DFT results

Na3PaF8 (I4/mmm); r2SCAN shifted to the HSE06 gap; long-wavelength refractive index: 1.50; electronic part of the relative permittivity (ε_el): 2.24; index of refraction at 589 nm: 1.51; optical birefringence (λ → ∞): 0.000; birefringence at a wavelength of 589 nm: 0.000; V_d: 58
NpNaCl6 (C2/m, monoclinic); r2SCAN+rVV10 shifted to the HSE06 gap; long-wavelength refractive index: 1.87; electronic part of the relative permittivity (ε_el): 3.49; index of refraction at 589 nm: 1.96; optical birefringence (λ → ∞): 0.032; birefringence at a wavelength of 589 nm: 0.045; lowest photon energy with direct absorption coefficient α_dir ≥ 1 μm⁻¹: 2.50 eV